Relaxed structures from a DFT study of Cr on Ta's site at the 1/2⟨111⟩ 71° mixed dislocation in Ta (Im-3m)

They can include metastable forms and reference structures, such as a clean host or a free molecule. Learned potentials proposed many of the starting structures, and made any amorphous part.

The defect in the dipole's cell (CrTa413), relaxed in PBEsol with the first 225 atoms held:
414
Lattice="30.8487 0 -0.4737 1.2608 27.9065 0.4453 0 0 8.5265" pbc="T T T"
Ta 18.21 3.347 -0.18
Ta 26.488 3.178 -0.105
Ta 22.396 5.496 -0.124
Ta 30.56 5.538 -0.113
Ta 26.447 7.771 -0.126
Ta 18.468 7.927 -0.065
Ta 14.782 10.532 0.032
Ta 14.874 15.332 0.028
Ta 7.152 10.682 0.148
Ta 10.999 13.112 0.087
Ta 3.541 8.005 0.234
Ta 10.897 8.396 0.165
Ta 4.018 3.467 0.433
Ta 8.194 5.916 0.442
Ta 8.321 1.388 0.553
Ta 16.731 1.161 0.71
Ta 12.544 3.618 0.685
Ta 20.988 3.244 0.791
Ta 25.112 5.465 0.83
Ta 16.938 5.655 0.817
Ta 29.119 7.811 0.797
Ta 29.246 3.231 0.864
Ta 21.11 7.844 0.857
Ta 17.312 10.373 0.935
Ta 13.34 8.198 1.018
Ta 13.573 13.009 0.996
Ta 13.613 17.757 0.997
Ta 9.647 20.142 1.04
Ta 13.698 22.417 1.038
Ta 9.606 24.735 1.019
Ta 5.402 26.893 0.951
Ta 6.077 8.172 1.098
Ta 9.707 10.812 1.052
Ta 9.69 15.467 1.05
Ta 13.751 26.983 1.077
Ta 2.459 5.63 1.303
Ta 2.677 1.157 1.415
Ta 6.875 3.611 1.431
Ta 11.108 1.388 1.567
Ta 19.551 1.027 1.691
Ta 15.388 3.482 1.689
Ta 11.217 5.923 1.664
Ta 23.741 3.183 1.763
Ta 27.831 5.48 1.782
Ta 19.676 5.563 1.765
Ta 23.771 7.785 1.788
Ta 19.88 10.25 1.843
Ta 15.867 8.04 1.885
Ta 8.526 8.387 1.937
Ta 16.119 12.861 1.906
Ta 16.213 17.662 1.913
Ta 8.203 26.988 1.936
Ta 12.26 10.707 1.957
Ta 8.401 13.1 2.016
Ta 12.291 15.434 1.957
Ta 8.356 17.796 2.011
Ta 12.322 20.127 1.968
Ta 16.417 22.349 1.992
Ta 8.263 22.433 1.974
Ta 12.353 24.729 1.994
Ta 4.626 10.489 2.079
Ta 16.543 26.885 2.065
Ta 0.925 7.888 2.187
Ta 1.184 3.33 2.306
Ta 5.258 5.752 2.266
Ta 5.515 1.293 2.397
Ta 9.711 3.66 2.478
Ta 13.907 1.295 2.568
Ta 26.488 3.178 2.737
Ta 18.21 3.347 2.662
Ta 22.396 5.496 2.718
Ta 30.56 5.538 2.73
Ta 14.147 5.773 2.69
Ta 26.447 7.771 2.716
Ta 18.468 7.927 2.778
Ta 14.782 10.532 2.874
Ta 10.998 13.112 2.929
Ta 14.874 15.332 2.871
Ta 10.988 17.809 2.925
Ta 14.983 20.069 2.899
Ta 10.982 22.448 2.926
Ta 6.848 24.683 2.892
Ta 10.978 27.022 2.926
Ta 10.897 8.396 3.007
Ta 7.152 10.682 2.99
Ta 15.106 24.668 2.965
Ta 3.541 8.005 3.076
Ta 4.018 3.467 3.275
Ta 8.194 5.916 3.284
Ta 8.321 1.388 3.396
Ta 12.544 3.618 3.527
Ta 16.731 1.161 3.552
Ta 20.988 3.244 3.633
Ta 29.119 7.81 3.639
Ta 29.246 3.231 3.706
Ta 25.112 5.465 3.672
Ta 16.938 5.655 3.659
Ta 21.11 7.844 3.699
Ta 17.312 10.373 3.777
Ta 13.573 13.009 3.838
Ta 13.613 17.757 3.839
Ta 5.402 26.893 3.793
Ta 6.078 8.172 3.94
Ta 13.341 8.199 3.86
Ta 9.707 10.812 3.894
Ta 9.69 15.466 3.893
Ta 9.647 20.142 3.882
Ta 13.698 22.417 3.88
Ta 9.606 24.735 3.861
Ta 13.751 26.983 3.919
Ta 2.459 5.63 4.145
Ta 2.677 1.157 4.257
Ta 6.875 3.611 4.273
Ta 11.108 1.388 4.409
Ta 19.551 1.027 4.533
Ta 15.388 3.482 4.531
Ta 11.216 5.923 4.506
Ta 23.74 3.183 4.605
Ta 27.831 5.48 4.624
Ta 19.676 5.563 4.607
Ta 23.771 7.785 4.63
Ta 15.867 8.04 4.727
Ta 19.88 10.25 4.685
Ta 16.119 12.861 4.748
Ta 8.527 8.387 4.779
Ta 12.26 10.707 4.799
Ta 12.291 15.434 4.799
Ta 16.213 17.662 4.755
Ta 12.322 20.127 4.81
Ta 16.417 22.349 4.834
Ta 8.263 22.433 4.816
Ta 12.353 24.729 4.836
Ta 8.203 26.988 4.778
Ta 4.626 10.489 4.921
Ta 8.401 13.1 4.858
Ta 8.356 17.796 4.853
Ta 16.543 26.885 4.907
Ta 0.925 7.888 5.029
Ta 1.184 3.33 5.148
Ta 5.258 5.752 5.108
Ta 5.515 1.293 5.239
Ta 9.711 3.66 5.32
Ta 13.907 1.295 5.41
Ta 18.21 3.347 5.504
Ta 14.147 5.773 5.532
Ta 26.488 3.178 5.58
Ta 22.396 5.496 5.561
Ta 30.56 5.538 5.572
Ta 26.447 7.771 5.558
Ta 18.468 7.927 5.62
Ta 14.782 10.532 5.716
Ta 14.874 15.332 5.713
Ta 14.984 20.069 5.741
Ta 6.848 24.683 5.734
Ta 10.897 8.396 5.849
Ta 7.152 10.682 5.833
Ta 10.999 13.113 5.771
Ta 10.988 17.809 5.767
Ta 10.982 22.448 5.768
Ta 15.106 24.668 5.807
Ta 10.978 27.022 5.768
Ta 3.541 8.005 5.918
Ta 4.018 3.467 6.117
Ta 8.194 5.916 6.127
Ta 8.321 1.388 6.238
Ta 16.731 1.161 6.394
Ta 12.544 3.618 6.369
Ta 20.988 3.244 6.476
Ta 29.246 3.231 6.548
Ta 25.112 5.465 6.514
Ta 16.938 5.655 6.501
Ta 21.11 7.843 6.541
Ta 29.119 7.811 6.482
Ta 17.312 10.373 6.619
Ta 5.402 26.893 6.635
Ta 13.341 8.198 6.702
Ta 9.707 10.812 6.736
Ta 13.573 13.009 6.68
Ta 9.69 15.467 6.735
Ta 13.613 17.757 6.681
Ta 9.647 20.142 6.724
Ta 13.698 22.417 6.722
Ta 9.606 24.735 6.703
Ta 6.077 8.172 6.782
Ta 13.751 26.983 6.761
Ta 2.459 5.63 6.987
Ta 2.677 1.157 7.099
Ta 6.875 3.611 7.115
Ta 11.108 1.388 7.251
Ta 11.217 5.923 7.347
Ta 19.551 1.027 7.376
Ta 23.741 3.183 7.447
Ta 15.388 3.482 7.373
Ta 19.676 5.563 7.45
Ta 27.831 5.48 7.467
Ta 23.771 7.785 7.473
Ta 19.88 10.25 7.527
Ta 15.867 8.04 7.57
Ta 8.527 8.387 7.621
Ta 12.26 10.707 7.641
Ta 16.119 12.861 7.591
Ta 12.291 15.434 7.642
Ta 16.213 17.662 7.598
Ta 8.203 26.988 7.62
Ta 8.401 13.1 7.7
Ta 8.356 17.796 7.695
Ta 12.322 20.127 7.653
Ta 16.417 22.349 7.676
Ta 8.263 22.433 7.659
Ta 12.353 24.729 7.678
Ta 16.543 26.885 7.75
Ta 4.626 10.49 7.763
Ta 0.925 7.888 7.871
Ta 1.184 3.33 7.99
Ta 5.258 5.752 7.95
Ta 5.515 1.293 8.081
Ta 9.712 3.66 8.162
Ta 13.907 1.295 8.252
Ta 14.147 5.772 8.374
Ta 10.988 17.809 8.61
Ta 14.983 20.069 8.584
Ta 10.982 22.448 8.611
Ta 6.848 24.683 8.577
Ta 15.106 24.668 8.65
Ta 10.978 27.022 8.611
Ta 22.346 0.927 -0.165
Ta 30.351 10.196 -0.192
Ta 30.265 14.941 -0.205
Ta 22.48 10.161 -0.083
Ta 26.4 12.454 -0.135
Ta 22.531 14.921 -0.077
Ta 30.686 1.015 -0.036
Ta 18.662 12.718 -0.026
Ta 19.15 22.255 0.104
Ta 3.279 12.802 0.206
Ta 23.539 24.301 0.232
Ta 19.36 26.752 0.204
Ta 27.807 21.919 0.423
Ta 27.772 26.505 0.358
Ta 25.118 0.885 0.828
Ta 25.103 10.108 0.832
Ta 28.998 12.506 0.765
Ta 25.101 14.827 0.821
Ta 28.953 17.207 0.762
Ta 25.24 19.555 0.762
Ta 21.22 12.588 0.887
Ta 17.437 15.202 0.942
Ta 21.332 17.395 0.892
Ta 1.206 24.432 0.947
Ta 17.629 19.983 0.986
Ta 5.53 22.375 1.024
Ta 5.828 12.97 1.111
Ta 5.734 17.722 1.102
Ta 1.655 19.914 1.129
Ta 21.933 22.142 1.073
Ta 17.878 24.567 1.095
Ta 2.086 10.319 1.182
Ta 1.961 15.12 1.174
Ta 22.184 26.62 1.19
Ta 26.378 24.23 1.266
Ta 30.565 26.605 1.359
Ta 30.814 22.142 1.47
Ta 27.734 10.118 1.744
Ta 27.687 14.81 1.739
Ta 31.466 17.43 1.667
Ta 27.591 19.482 1.748
Ta 27.89 0.918 1.819
Ta 23.801 12.491 1.799
Ta 23.849 17.233 1.807
Ta 19.982 15.061 1.853
Ta 20.24 19.873 1.889
Ta 4.053 24.581 1.921
Ta 4.304 20.028 2.034
Ta 0.727 12.635 2.145
Ta 4.513 15.28 2.078
Ta 24.851 21.995 2.091
Ta 20.696 24.433 2.071
Ta 24.99 26.521 2.186
Ta 29.201 24.274 2.319
Ta 30.266 14.943 2.64
Ta 30.001 19.737 2.639
Ta 22.346 0.927 2.678
Ta 30.351 10.194 2.651
Ta 26.399 12.45 2.706
Ta 26.397 17.108 2.703
Ta 30.687 1.017 2.806
Ta 22.48 10.161 2.759
Ta 18.662 12.717 2.817
Ta 22.526 14.918 2.763
Ta 18.789 17.543 2.827
Ta 22.781 19.73 2.773
Ta 2.559 26.752 2.813
Ta 2.781 22.28 2.917
Ta 19.151 22.253 2.945
Ta 3.28 12.801 3.048
Ta 7.09 15.408 2.988
Ta 3.155 17.599 3.038
Ta 6.97 20.103 2.956
Ta 19.361 26.751 3.047
Ta 23.544 24.293 3.074
Ta 27.774 26.509 3.201
Ta 27.876 21.968 3.301
Ta 29 12.504 3.608
Ta 28.945 17.218 3.602
Ta 25.242 19.53 3.615
Ta 25.118 0.885 3.671
Ta 25.103 10.107 3.673
Ta 21.22 12.588 3.729
Ta 25.095 14.813 3.669
Ta 21.33 17.395 3.738
Ta 17.438 15.203 3.784
Ta 17.636 19.982 3.829
Ta 1.216 24.44 3.789
Ta 5.738 17.721 3.945
Ta 21.93 22.142 3.914
Ta 5.532 22.376 3.865
Ta 17.88 24.565 3.937
Ta 2.086 10.32 4.024
Ta 5.829 12.97 3.953
Ta 1.966 15.115 4.018
Ta 1.699 19.911 3.976
Ta 22.19 26.616 4.032
Ta 26.381 24.229 4.108
Ta 30.569 26.607 4.203
Ta 30.826 22.156 4.312
Ta 31.469 17.428 4.508
Ta 27.734 10.118 4.588
Ta 23.801 12.488 4.642
Ta 27.691 14.809 4.579
Ta 23.85 17.234 4.65
Ta 27.89 0.918 4.661
Ta 19.983 15.062 4.697
Ta 27.607 19.477 4.675
Ta 20.26 19.877 4.738
Ta 4.056 24.583 4.763
Ta 4.514 15.279 4.921
Ta 4.316 20.027 4.878
Ta 24.841 21.984 4.934
Ta 20.697 24.435 4.912
Ta 0.728 12.639 4.987
Ta 24.995 26.514 5.03
Ta 29.194 24.265 5.164
Ta 22.346 0.927 5.52
Ta 30.351 10.197 5.492
Ta 26.4 12.452 5.548
Ta 30.257 14.958 5.488
Ta 30.023 19.746 5.484
Ta 30.687 1.015 5.648
Ta 22.48 10.16 5.601
Ta 22.53 14.924 5.607
Ta 26.39 17.1 5.554
Ta 22.844 19.739 5.627
Ta 18.663 12.718 5.659
Ta 18.795 17.546 5.67
Ta 2.561 26.752 5.656
Ta 7.09 15.408 5.831
Ta 6.972 20.103 5.799
Ta 2.781 22.283 5.759
Ta 19.153 22.253 5.786
Ta 3.28 12.8 5.891
Ta 3.153 17.599 5.882
Ta 23.546 24.294 5.914
Ta 19.359 26.752 5.889
Ta 27.774 26.504 6.042
Ta 27.883 21.88 6.192
Ta 28.999 12.508 6.45
Ta 25.118 0.884 6.512
Ta 25.104 10.108 6.516
Ta 25.095 14.812 6.516
Ta 28.923 17.266 6.465
Ta 25.383 19.57 6.519
Ta 21.221 12.59 6.571
Ta 17.438 15.203 6.627
Ta 21.341 17.406 6.577
Ta 1.209 24.437 6.63
Ta 17.631 19.983 6.669
Ta 5.531 22.376 6.708
Ta 5.829 12.97 6.796
Ta 5.736 17.722 6.787
Ta 1.696 19.91 6.829
Ta 21.932 22.139 6.752
Ta 17.881 24.566 6.78
Ta 2.086 10.319 6.867
Ta 1.96 15.116 6.856
Ta 26.384 24.217 6.948
Ta 22.186 26.62 6.873
Ta 30.564 26.604 7.043
Ta 30.821 22.151 7.157
Ta 27.734 10.119 7.429
Ta 27.689 14.821 7.423
Ta 31.46 17.434 7.352
Ta 27.89 0.916 7.503
Ta 23.801 12.49 7.486
Ta 19.985 15.062 7.538
Ta 23.865 17.245 7.491
Cr 27.628 19.389 7.464
Ta 20.242 19.877 7.57
Ta 4.052 24.581 7.605
Ta 4.313 20.029 7.724
Ta 0.728 12.637 7.827
Ta 4.511 15.281 7.764
Ta 24.792 22.019 7.772
Ta 20.696 24.435 7.755
Ta 24.993 26.517 7.868
Ta 29.187 24.259 8.004
Ta 29.883 19.749 8.275
Ta 26.424 17.161 8.372
Ta 22.786 19.731 8.447
Ta 18.792 17.544 8.511
Ta 2.558 26.75 8.497
Ta 6.97 20.103 8.642
Ta 2.776 22.276 8.606
Ta 7.089 15.408 8.672
Ta 3.147 17.607 8.726

The defect in the dipole's cell (CrTa413), relaxed in PBEsol with the first 225 atoms held:
414
Lattice="30.8487 0 -0.4737 1.2608 27.9065 0.4453 0 0 8.5265" pbc="T T T"
Ta 30.353 10.195 -0.191
Ta 22.396 5.496 -0.124
Ta 30.56 5.538 -0.113
Ta 26.447 7.771 -0.126
Ta 18.468 7.927 -0.065
Ta 22.48 10.155 -0.084
Ta 14.782 10.532 0.032
Ta 14.874 15.332 0.028
Ta 7.152 10.682 0.148
Ta 10.999 13.112 0.087
Ta 7.092 15.407 0.147
Ta 3.541 8.005 0.234
Ta 10.897 8.396 0.165
Ta 3.28 12.8 0.208
Ta 4.018 3.467 0.433
Ta 8.194 5.916 0.442
Ta 8.321 1.388 0.553
Ta 12.544 3.618 0.685
Ta 25.112 5.465 0.83
Ta 16.938 5.655 0.817
Ta 29.119 7.811 0.797
Ta 25.105 10.104 0.831
Ta 21.11 7.844 0.857
Ta 17.312 10.373 0.935
Ta 13.34 8.198 1.018
Ta 13.573 13.009 0.996
Ta 13.613 17.757 0.997
Ta 9.647 20.142 1.04
Ta 5.534 22.376 1.026
Ta 9.606 24.735 1.019
Ta 5.402 26.893 0.951
Ta 6.077 8.172 1.098
Ta 9.707 10.812 1.052
Ta 5.829 12.969 1.112
Ta 9.69 15.467 1.05
Ta 5.74 17.719 1.105
Ta 13.751 26.983 1.077
Ta 2.086 10.318 1.183
Ta 2.459 5.63 1.303
Ta 2.677 1.157 1.415
Ta 6.875 3.611 1.431
Ta 11.108 1.388 1.567
Ta 15.388 3.482 1.689
Ta 11.217 5.923 1.664
Ta 27.736 10.117 1.745
Ta 27.831 5.48 1.782
Ta 19.676 5.563 1.765
Ta 23.771 7.785 1.788
Ta 19.88 10.25 1.843
Ta 15.867 8.04 1.885
Ta 8.526 8.387 1.937
Ta 16.119 12.861 1.906
Ta 8.203 26.988 1.936
Ta 12.26 10.707 1.957
Ta 8.401 13.1 2.016
Ta 12.291 15.434 1.957
Ta 8.356 17.796 2.011
Ta 12.322 20.127 1.968
Ta 8.263 22.433 1.974
Ta 12.353 24.729 1.994
Ta 4.626 10.489 2.079
Ta 0.728 12.636 2.148
Ta 4.515 15.278 2.082
Ta 0.925 7.888 2.187
Ta 1.184 3.33 2.306
Ta 5.258 5.752 2.266
Ta 5.515 1.293 2.397
Ta 9.711 3.66 2.478
Ta 13.907 1.295 2.568
Ta 22.396 5.496 2.718
Ta 30.56 5.538 2.73
Ta 14.147 5.773 2.69
Ta 26.447 7.771 2.716
Ta 30.353 10.195 2.651
Ta 18.468 7.927 2.778
Ta 22.48 10.155 2.758
Ta 14.782 10.532 2.874
Ta 10.998 13.112 2.929
Ta 14.874 15.332 2.871
Ta 10.988 17.809 2.925
Ta 10.982 22.448 2.926
Ta 6.848 24.683 2.892
Ta 10.978 27.022 2.926
Ta 10.897 8.396 3.007
Ta 7.152 10.682 2.99
Ta 7.092 15.407 2.989
Ta 6.974 20.103 2.959
Ta 3.541 8.005 3.076
Ta 3.28 12.8 3.051
Ta 4.018 3.467 3.275
Ta 8.194 5.916 3.284
Ta 8.321 1.388 3.396
Ta 12.544 3.618 3.527
Ta 29.119 7.81 3.639
Ta 25.112 5.465 3.672
Ta 16.938 5.655 3.659
Ta 21.11 7.844 3.699
Ta 25.105 10.104 3.673
Ta 17.312 10.373 3.777
Ta 13.573 13.009 3.838
Ta 13.613 17.757 3.839
Ta 5.402 26.893 3.793
Ta 6.078 8.172 3.94
Ta 13.341 8.199 3.86
Ta 9.707 10.812 3.894
Ta 9.69 15.466 3.893
Ta 5.74 17.719 3.947
Ta 9.647 20.142 3.882
Ta 5.534 22.376 3.869
Ta 9.606 24.735 3.861
Ta 13.751 26.983 3.919
Ta 2.086 10.318 4.026
Ta 5.829 12.969 3.954
Ta 2.459 5.63 4.145
Ta 2.677 1.157 4.257
Ta 6.875 3.611 4.273
Ta 11.108 1.388 4.409
Ta 15.388 3.482 4.531
Ta 11.216 5.923 4.506
Ta 27.831 5.48 4.624
Ta 19.676 5.563 4.607
Ta 23.771 7.785 4.63
Ta 27.736 10.117 4.587
Ta 15.867 8.04 4.727
Ta 19.88 10.25 4.685
Ta 16.119 12.861 4.748
Ta 8.527 8.387 4.779
Ta 12.26 10.707 4.799
Ta 12.291 15.434 4.799
Ta 12.322 20.127 4.81
Ta 8.263 22.433 4.816
Ta 12.353 24.729 4.836
Ta 8.203 26.988 4.778
Ta 4.626 10.489 4.921
Ta 8.401 13.1 4.858
Ta 4.515 15.278 4.924
Ta 8.356 17.796 4.853
Ta 0.925 7.888 5.029
Ta 0.728 12.636 4.99
Ta 1.184 3.33 5.148
Ta 5.258 5.752 5.108
Ta 5.515 1.293 5.239
Ta 9.711 3.66 5.32
Ta 13.907 1.295 5.41
Ta 14.147 5.773 5.532
Ta 30.353 10.195 5.493
Ta 22.396 5.496 5.561
Ta 30.56 5.538 5.572
Ta 26.447 7.771 5.558
Ta 18.468 7.927 5.62
Ta 22.48 10.155 5.601
Ta 14.782 10.532 5.716
Ta 14.874 15.332 5.713
Ta 6.848 24.683 5.734
Ta 10.897 8.396 5.849
Ta 7.152 10.682 5.833
Ta 10.999 13.113 5.771
Ta 7.092 15.407 5.831
Ta 10.988 17.809 5.767
Ta 6.974 20.103 5.801
Ta 10.982 22.448 5.768
Ta 10.978 27.022 5.768
Ta 3.541 8.005 5.918
Ta 3.28 12.8 5.893
Ta 4.018 3.467 6.117
Ta 8.194 5.916 6.127
Ta 8.321 1.388 6.238
Ta 12.544 3.618 6.369
Ta 25.112 5.465 6.514
Ta 16.938 5.655 6.501
Ta 21.11 7.843 6.541
Ta 29.119 7.811 6.482
Ta 25.105 10.104 6.515
Ta 17.312 10.373 6.619
Ta 5.402 26.893 6.635
Ta 13.341 8.198 6.702
Ta 9.707 10.812 6.736
Ta 13.573 13.009 6.68
Ta 9.69 15.467 6.735
Ta 13.613 17.757 6.681
Ta 9.647 20.142 6.724
Ta 5.534 22.376 6.711
Ta 9.606 24.735 6.703
Ta 6.077 8.172 6.782
Ta 5.829 12.969 6.796
Ta 5.74 17.719 6.789
Ta 13.751 26.983 6.761
Ta 2.086 10.318 6.868
Ta 2.459 5.63 6.987
Ta 2.677 1.157 7.099
Ta 6.875 3.611 7.115
Ta 11.108 1.388 7.251
Ta 11.217 5.923 7.347
Ta 15.388 3.482 7.373
Ta 19.676 5.563 7.45
Ta 27.736 10.117 7.43
Ta 27.831 5.48 7.467
Ta 23.771 7.785 7.473
Ta 19.88 10.25 7.527
Ta 15.867 8.04 7.57
Ta 8.527 8.387 7.621
Ta 12.26 10.707 7.641
Ta 16.119 12.861 7.591
Ta 12.291 15.434 7.642
Ta 8.203 26.988 7.62
Ta 8.401 13.1 7.7
Ta 8.356 17.796 7.695
Ta 12.322 20.127 7.653
Ta 8.263 22.433 7.659
Ta 12.353 24.729 7.678
Ta 4.626 10.49 7.763
Ta 0.728 12.636 7.832
Ta 4.515 15.278 7.767
Ta 0.925 7.888 7.871
Ta 1.184 3.33 7.99
Ta 5.258 5.752 7.95
Ta 5.515 1.293 8.081
Ta 9.712 3.66 8.162
Ta 13.907 1.295 8.252
Ta 14.147 5.772 8.374
Ta 10.988 17.809 8.61
Ta 6.974 20.103 8.643
Ta 10.982 22.448 8.611
Ta 6.848 24.683 8.577
Ta 10.978 27.022 8.611
Ta 22.341 0.921 -0.169
Ta 18.211 3.346 -0.181
Ta 30.26 14.938 -0.194
Ta 26.487 3.173 -0.106
Ta 26.398 12.455 -0.132
Ta 22.529 14.922 -0.082
Ta 26.385 17.132 -0.116
Ta 30.686 1.014 -0.037
Ta 18.663 12.714 -0.027
Ta 19.152 22.254 0.097
Ta 23.573 24.229 0.176
Ta 19.361 26.749 0.196
Ta 27.828 21.978 0.441
Ta 27.763 26.509 0.353
Ta 16.732 1.16 0.708
Ta 25.114 0.882 0.825
Ta 20.988 3.242 0.789
Ta 28.997 12.506 0.771
Ta 25.093 14.824 0.834
Ta 28.942 17.219 0.773
Ta 25.224 19.601 0.754
Ta 29.245 3.227 0.864
Ta 21.223 12.585 0.885
Ta 17.437 15.199 0.94
Ta 21.324 17.389 0.886
Ta 17.628 19.983 0.979
Ta 13.698 22.415 1.038
Ta 1.215 24.438 0.953
Ta 21.926 22.142 1.071
Ta 17.882 24.564 1.09
Ta 1.964 15.112 1.18
Ta 1.711 19.905 1.157
Ta 22.192 26.6 1.17
Ta 26.377 24.247 1.268
Ta 30.566 26.609 1.358
Ta 30.819 22.154 1.486
Ta 19.554 1.023 1.685
Ta 27.684 14.819 1.748
Ta 31.471 17.418 1.681
Ta 27.89 0.921 1.82
Ta 23.741 3.181 1.76
Ta 23.803 12.488 1.8
Ta 23.847 17.245 1.8
Ta 27.579 19.52 1.82
Ta 19.983 15.054 1.851
Ta 16.216 17.66 1.913
Ta 20.23 19.87 1.876
Ta 4.055 24.582 1.924
Ta 4.321 20.027 2.046
Ta 24.83 22.019 2.025
Ta 16.417 22.347 1.991
Ta 20.695 24.432 2.059
Ta 16.542 26.885 2.062
Ta 24.983 26.519 2.177
Ta 29.205 24.291 2.319
Ta 30.26 14.939 2.648
Ta 22.344 0.93 2.671
Ta 26.488 3.176 2.736
Ta 18.211 3.346 2.66
Ta 26.399 12.454 2.711
Ta 26.385 17.128 2.729
Ta 22.766 19.727 2.734
Ta 30.025 19.731 2.669
Ta 30.689 1.016 2.806
Ta 18.663 12.715 2.816
Ta 22.527 14.916 2.76
Ta 18.786 17.536 2.821
Ta 2.562 26.754 2.813
Ta 14.985 20.067 2.9
Ta 2.781 22.284 2.926
Ta 19.156 22.255 2.942
Ta 3.16 17.593 3.049
Ta 23.542 24.291 3.048
Ta 15.106 24.667 2.964
Ta 19.359 26.752 3.037
Ta 27.767 26.519 3.202
Ta 27.86 21.995 3.29
Ta 16.73 1.163 3.549
Ta 20.989 3.244 3.631
Ta 28.996 12.507 3.613
Ta 28.941 17.221 3.614
Ta 25.206 19.586 3.621
Ta 25.116 0.889 3.669
Ta 29.244 3.227 3.707
Ta 21.223 12.583 3.727
Ta 25.093 14.824 3.679
Ta 21.323 17.387 3.729
Ta 17.436 15.199 3.782
Ta 17.628 19.981 3.821
Ta 1.216 24.441 3.793
Ta 21.947 22.138 3.911
Ta 13.698 22.415 3.88
Ta 17.88 24.565 3.934
Ta 1.963 15.112 4.023
Ta 1.707 19.907 4
Ta 22.186 26.619 4.015
Ta 26.367 24.247 4.112
Ta 30.567 26.611 4.204
Ta 30.818 22.154 4.324
Ta 19.549 1.029 4.526
Ta 31.47 17.419 4.524
Ta 23.742 3.182 4.603
Ta 23.803 12.49 4.643
Ta 27.683 14.821 4.591
Ta 23.845 17.239 4.642
Ta 27.885 0.915 4.661
Ta 19.982 15.051 4.692
Ta 27.576 19.518 4.663
Ta 20.231 19.873 4.718
Ta 16.217 17.66 4.756
Ta 16.419 22.346 4.833
Ta 4.056 24.583 4.766
Ta 4.32 20.027 4.887
Ta 20.695 24.433 4.899
Ta 16.541 26.885 4.906
Ta 24.825 22.047 4.993
Ta 24.987 26.523 5.02
Ta 29.197 24.286 5.161
Ta 22.344 0.925 5.514
Ta 18.211 3.347 5.503
Ta 30.26 14.937 5.489
Ta 30.022 19.735 5.51
Ta 30.685 1.014 5.648
Ta 26.488 3.175 5.579
Ta 26.399 12.454 5.552
Ta 22.529 14.922 5.604
Ta 26.377 17.147 5.573
Ta 22.761 19.71 5.581
Ta 18.664 12.715 5.658
Ta 18.789 17.538 5.663
Ta 14.986 20.066 5.741
Ta 2.56 26.753 5.657
Ta 2.781 22.285 5.769
Ta 19.164 22.256 5.785
Ta 15.106 24.666 5.806
Ta 3.16 17.594 5.89
Ta 23.514 24.318 5.886
Ta 19.359 26.752 5.881
Ta 27.752 26.497 6.049
Ta 27.867 21.979 6.135
Ta 16.73 1.161 6.393
Ta 25.117 0.881 6.509
Ta 20.989 3.241 6.474
Ta 29.244 3.227 6.549
Ta 28.996 12.507 6.455
Ta 25.094 14.826 6.52
Ta 28.944 17.213 6.451
Ta 25.212 19.668 6.507
Ta 21.224 12.585 6.569
Ta 17.437 15.2 6.624
Ta 21.324 17.386 6.574
Ta 1.211 24.438 6.638
Ta 17.631 19.983 6.664
Ta 13.698 22.415 6.722
Ta 1.709 19.907 6.841
Ta 21.985 22.137 6.753
Ta 17.881 24.563 6.774
Ta 1.963 15.113 6.865
Ta 22.181 26.616 6.864
Ta 26.292 24.166 6.967
Ta 30.562 26.604 7.044
Ta 30.817 22.152 7.169
Ta 19.551 1.024 7.372
Ta 23.741 3.18 7.445
Ta 27.684 14.82 7.432
Ta 31.473 17.419 7.366
Ta 27.885 0.913 7.501
Ta 23.803 12.49 7.485
Ta 19.983 15.053 7.536
Ta 23.849 17.261 7.485
Ta 27.612 19.487 7.492
Ta 16.217 17.66 7.598
Ta 20.235 19.872 7.56
Ta 4.054 24.582 7.607
Ta 4.32 20.026 7.729
Ta 16.418 22.346 7.675
Ta 20.698 24.424 7.74
Ta 16.541 26.885 7.747
Cr 24.737 22.083 7.776
Ta 24.985 26.512 7.861
Ta 29.192 24.278 8.006
Ta 22.772 19.749 8.43
Ta 30.031 19.734 8.36
Ta 18.788 17.539 8.506
Ta 2.561 26.753 8.499
Ta 14.986 20.066 8.584
Ta 2.781 22.283 8.611
Ta 15.106 24.666 8.649
Ta 3.16 17.593 8.732
